compound	space group	case	functional	remark	result
Pb2SnHgTe4	Cmmm	-	DFT (PBEsol)	-	mean density of states in a window of roughly ±0.2 eV centred on EF 0.281 states/eV per atom
Zn3Al4Ga	R-3m	[1-100], [11-20] shear strain component = +1.2%	DFT-LDA	-	mean density of states in a window of roughly ±0.2 eV centred on EF 0.346 states/eV per atom
InGeSb	Cm	-	AM05	-	mean density of states in a window of roughly ±0.2 eV centred on EF 0.387 states/eV per atom
Mo2Al2C	P63/mmc	-	AM05	-	mean density of states in a window of roughly ±0.2 eV centred on EF 0.396 states/eV per atom
CuOF	C2/m	-	r2SCAN meta-GGA	-	mean density of states in a window of roughly ±0.2 eV centred on EF 0.247 states/eV per atom; spin polarisation of the electronic states near the Fermi level -99.25 %; maximum spin magnetic moment on a single atom 0.419 μ_B
Rb2CuNiCl6	P-3m1	-	DFT-LDA	-	mean density of states in a window of roughly ±0.2 eV centred on EF 0.769 states/eV per atom; spin polarisation of the electronic states near the Fermi level -13.82 %; maximum spin magnetic moment on a single atom 1.273 μ_B
Mg2CoZn3	R-3m	-	HSE06 hybrid DFT	-	mean density of states in a window of roughly ±0.2 eV centred on EF 0.429 states/eV per atom; Hill-averaged shear modulus GH 53.83 GPa; Young's modulus (Voigt–Reuss–Hill average) 134.1 GPa; second-order elastic constant C11 151.6 GPa; second-order elastic constant C12 58.86 GPa; second-order elastic constant C13 45.56 GPa
AgAuSn	F-43m	-	HSE06 hybrid DFT	-	mean density of states in a window of roughly ±0.2 eV centred on EF 0.323 states/eV per atom; avg. Fermi velocity vF 12.91 10⁵ m/s
Mo3Co2NiSi3	P3m1	-	HSE06 hybrid DFT	-	mean density of states in a window of roughly ±0.2 eV centred on EF 0.434 states/eV per atom; second-order elastic constant C11 262.1 GPa; second-order elastic constant C12 211.0 GPa; second-order elastic constant C13 165.2 GPa; second-order elastic constant C33 321.7 GPa; second-order elastic constant C44 23.20 GPa
Ta4Ni	I4/m	-	r2SCAN meta-GGA	-	mean density of states in a window of roughly ±0.2 eV centred on EF 1.038 states/eV per atom
CrPSe4	C2/m	-	rev-vdW-DF2	-	mean density of states in a window of roughly ±0.2 eV centred on EF 0.522 states/eV per atom; spin polarisation of the electronic states near the Fermi level 30.57 %; maximum spin magnetic moment on a single atom 2.421 μ_B
CrNi6Sb	P4/mmm	uniaxial strain ε = -0.8% along [110]	r2SCAN meta-GGA	-	mean density of states in a window of roughly ±0.2 eV centred on EF 0.890 states/eV per atom; spin polarisation of the electronic states near the Fermi level 36.09 %; maximum spin magnetic moment on a single atom 2.582 μ_B
AgAu	R-3m	-	PBEsol+SOC	-	mean density of states in a window of roughly ±0.2 eV centred on EF 0.281 states/eV per atom
InGa2TiP4	P-42m	-	r2SCAN meta-GGA	-	mean density of states in a window of roughly ±0.2 eV centred on EF 0.178 states/eV per atom; spin polarisation of the electronic states near the Fermi level 98.24 %; maximum spin magnetic moment on a single atom 0.794 μ_B
Ti2Ta2W2C3	C2/m	-	rSCAN	doubtful	mean density of states in a window of roughly ±0.2 eV centred on EF 0.260 states/eV per atom
Ru2NiAl	Fm-3m	+1% biaxial strain in the (001) plane	DFT-LDA	-	mean density of states in a window of roughly ±0.2 eV centred on EF 1.157 states/eV per atom; avg. Fermi velocity vF 2.719 10⁵ m/s
CaRuPb2O6	R-3	-	r2SCAN meta-GGA	-	mean density of states in a window of roughly ±0.2 eV centred on EF 0.204 states/eV per atom; spin polarisation of the electronic states near the Fermi level 97.62 %; maximum spin magnetic moment on a single atom 1.340 μ_B
PbHgSe2	P4/mmm	fixed PbHgTe2 cell	DFT-LDA	-	mean density of states in a window of roughly ±0.2 eV centred on EF 0.611 states/eV per atom
Ta7Ni	I4/mmm	-	MS-PBEl	-	mean density of states in a window of roughly ±0.2 eV centred on EF 0.727 states/eV per atom
Ni5Ge	C2/m	+2% biaxial strain in (100), no Poisson relaxation	r2SCAN meta-GGA	-	mean density of states in a window of roughly ±0.2 eV centred on EF 0.978 states/eV per atom; spin polarisation of the electronic states near the Fermi level -56.63 %; maximum spin magnetic moment on a single atom 0.480 μ_B; energy difference ΔE with respect to the unstrained lattice 12.45 meV/atom; average of the two in-plane principal stresses (tension taken as positive) 8.636 GPa
TiFePtNi	P4mm	-	DFT (PBEsol)	-	mean density of states in a window of roughly ±0.2 eV centred on EF 0.812 states/eV per atom; avg. Fermi velocity vF 2.893 10⁵ m/s; spin polarisation of the electronic states near the Fermi level -63.07 %; maximum spin magnetic moment on a single atom 2.515 μ_B
Al5PtNi2	I4/mmm	fixed Fe5PtNi2 cell	HSEsol	-	mean density of states in a window of roughly ±0.2 eV centred on EF 0.141 states/eV per atom
Na6ZnSn2	C2/m	-	BLYP	-	mean density of states in a window of roughly ±0.2 eV centred on EF 0.072 states/eV per atom
TaCr8	I4/mmm	[100], [001] shear strain component = +1.12%	v2-sregTM	-	mean density of states in a window of roughly ±0.2 eV centred on EF 0.593 states/eV per atom